DFT results

crystal  space group  system  method  result
tetragonal Ba₂MgZn₃Ga₄  P4̄m2  neutral Ba self-interstitial (Baᵢ), 30 atoms per supercell, pure elements as reference  r2SCAN  defect formation energy 3.18 eV
orthorhombic TlTaSe₃  Pnma  (001) slab, 14.7 Å thin film  HISS  electron affinity (EA) 4.59 eV